When CsLiAl4Sb2Te4 (C2) is calculated with optB86b-vdW, the computed band-gap energy is 1.2 eV.